{"compound": "monoclinic yttrium aluminum nitride YAl7N8", "space_group": "Cm", "system": "Al-site Cr", "method": "the study of a defect (r2SCAN, against HSE06's band edges)", "E_f(defect) at EF = (EV + EC)/2 for the most favorable chemical potentials [eV]": 1.22}
{"compound": "orthorhombic PbTiO3 (lead(II) titanate)", "space_group": "Pbam", "method": "DFT-HSE06", "theoretical VBM–CBM gap [eV]": 2.70}
{"compound": "CoGa15Si8Te8", "space_group": "C2", "method": "r2SCAN+rVV10", "bulk modulus B0 [GPa]": 59}
{"compound": "MnP-type nickel monosilicide", "space_group": "Pnma", "system": "interstitial N", "method": "DFT-r2SCAN", "binding energy of a single interstitial N atom [eV]": -1.77, "relaxation volume Ω_rel of an interstitial nitrogen atom [Å³]": 9.3, "ΔM_tot of the cell on adding one N atom [μB]": 0.00}
{"compound": "CdSnBi2", "space_group": "I-42d", "method": "DFT-r2SCAN", "net spin moment [μB/atom]": 0.00}
{"compound": "triclinic titanium oxide Ti8O15", "space_group": "P-1", "experimental value": "formation enthalpy = -7105 kJ/mol (298 K)", "method": "DFT-r2SCAN", "formation energy from the elements [eV/atom]": -3.29}
{"compound": "triclinic zirconium nitride Zr7N8", "space_group": "P-1", "system": "(1-11) surface", "method": "DFT-r2SCAN", "work function [eV]": 2.47}
{"compound": "monoclinic BaCa3Ni4(SO4)8", "space_group": "C2", "method": "r2SCAN+U", "cell volume per atom [Å3/atom]": 12.5}
{"compound": "monoclinic yttrium platinum silicide Y4Pt3Si", "space_group": "Pm", "method": "DFT-r2SCAN", "bulk modulus B0 [GPa]": 105}
{"compound": "orthorhombic MgB7 (magnesium heptaboride)", "space_group": "Imma", "method": "an optimally tuned hybrid (PBE-based)", "theoretical lowest direct band gap minus fundamental band gap from the optimally tuned hybrid [eV]": 0.32, "tuned short-range exact-exchange mixing parameter [%]": 20.3, "spread Ω of the Wannier function used in the optimal tuning [Å²]": 2.34}
{"compound": "tetragonal BaGeN", "space_group": "P4/nmm", "method": "DFT-r2SCAN", "crystal density [g/cm3]": 5.55, "decomposition energy ΔEd (compound minus competing phases) [meV per atom]": 117, "cohesive energy per atom [eV/atom]": 4.16, "total DOS at the Fermi energy [per eV per atom]": 0.25}
{"compound": "tetragonal samarium uranium nitride SmUN2", "space_group": "P4/mmm", "method": "DFT-r2SCAN", "crystal density [g/cm3]": 11.21, "decomposition energy ΔEd (compound minus competing phases) [meV per atom]": 57, "total DOS at the Fermi energy [per eV per atom]": 0.43}
{"compound": "Ag2GaAlS4", "space_group": "I-4", "method": "an optimally tuned hybrid (PBE-based)", "tuned short-range exact-exchange mixing parameter [%]": 30.3, "spread Ω of the Wannier function used in the optimal tuning [Å²]": 2.15}
{"compound": "monoclinic hafnium titanium oxide HfTi2O6", "space_group": "C2/m", "method": "DD-r2SCANH with spin-orbit coupling", "excess of the smallest direct bandgap over the fundamental bandgap at the DD-r2SCANH level [eV]": 0.19}
{"compound": "cubic Ti4C3N", "space_group": "Pm-3m", "system": "(100) surface", "method": "DFT-r2SCAN", "remark": "on the Ti2CN side of (100), with the saddle 0.16 eV below the gas", "energy barrier for dissociating gaseous H2O on the surface (r²SCAN) [eV]": 0.00}
{"compound": "rhombohedral sodium magnesium phosphide NaMg4P3", "space_group": "R-3m", "system": "interstitial O", "method": "DFT-r2SCAN", "binding energy of a single interstitial O atom [eV]": 2.51, "relaxation volume Ω_rel of an interstitial oxygen atom [Å³]": 8.5, "ΔM_tot of the cell on adding one O atom [μB]": 0.00}
{"compound": "cubic Ti-Pt-In compound TiPt12In3", "space_group": "Im-3m", "system": "(111) surface", "method": "DFT-r2SCAN", "surface formation energy [J m⁻²]": 1.63}
{"compound": "tetragonal CuIn3P2Te2", "space_group": "P-4m2", "method": "DFT-HSE06", "theoretical VBM–CBM gap [eV]": 0.81}
{"compound": "MoIn3Al8Sb12", "space_group": "P1", "method": "r2SCANh", "crystal density [g/cm3]": 4.78, "decomposition energy ΔEd (compound minus competing phases) [meV per atom]": 108}
{"compound": "monoclinic LiTl7Ti8W8O40F8", "space_group": "Cm", "method": "r2SCANh", "theoretical VBM–CBM gap [eV]": 4.25}
{"compound": "triclinic CuGe12Si16P3", "space_group": "P1", "method": "DFT-HSE06", "theoretical min. direct gap [eV]": 0.80, "theoretical Eg^SOC [eV]": 0.57}
{"compound": "cubic Tb-Ru-Ga compound Tb4RuGa12", "space_group": "Im-3m", "method": "DFT-r2SCAN", "formation energy from the elements [eV/atom]": -0.63}
{"compound": "hexagonal Zr-Ir-Pt compound Zr10Ir3Pt3", "space_group": "P-62m", "method": "DFT-r2SCAN", "formation energy from the elements [eV/atom]": -0.86}
{"compound": "triclinic V2P4S13", "space_group": "P-1", "method": "r2SCAN+rVV10", "sliding barrier ΔE_slide [meV Å⁻²]": 2.69, "energy barrier for interlayer sliding at the more resistant gap if two exist [meV Å⁻²]": 2.69}
{"compound": "monoclinic nickel palladium silicide Ni3PdSi4", "space_group": "P2_1/m", "method": "DFT-r2SCAN", "shear modulus [GPa]": 81, "modulus of elasticity [GPa]": 211}
{"compound": "orthorhombic Sr-Au-Zn compound SrAu5Zn", "space_group": "Imm2", "method": "DFT-r2SCAN", "cell volume per atom [Å3/atom]": 19.7}
{"compound": "monoclinic nickel gallium boride Ni32GaB23", "space_group": "Pm", "system": "no spin", "method": "DFT-r2SCAN", "theoretical VBM–CBM gap [eV]": 0.00}
{"compound": "YPd", "space_group": "Cmcm", "system": "(111) surface", "method": "DFT-r2SCAN", "work function [eV]": 3.35}
{"compound": "filled skutterudite BaPt4Ge12", "system": "(100) surface, slab: large", "method": "the study of adsorption in BEEF-vdW (on RPBE's structures)", "BEEF-vdW ensemble spread of the H* binding energy [eV]": 0.15, "standard deviation σ_BEEF of the binding energy of adsorbed CO [eV]": 0.15, "BEEF-vdW ensemble uncertainty in the adsorption energy difference between H and CO [eV]": 0.26}
{"compound": "rhombohedral ZnAlAsSe", "space_group": "R3m", "method": "r2SCAN's harmonic phonons, and in part a learned potential's expansion of a structure that it relaxed and DFT didn't", "band-gap ZPR with r2SCAN phonons [meV]": -100, "band-gap shift ΔEg at room temperature from the static-lattice value, using r2SCAN phonons [meV]": -207, "band gap temperature coefficient near 300 K (r2SCAN phonons) [meV/K]": -0.528}
{"compound": "rhombohedral samarium erbium oxide Sm3ErO6", "space_group": "R-3", "method": "DFT-r2SCAN", "formation energy from the elements [eV/atom]": -3.79}
{"compound": "tetragonal Hf-Ru compound Hf5Ru3", "space_group": "P4/mmm", "system": "(001) surface", "method": "RPBE", "remark": "on the second side of (001), next to Hf and Ru", "RPBE energy of CO fragments coadsorbed on neighboring sites [eV]": -5.06}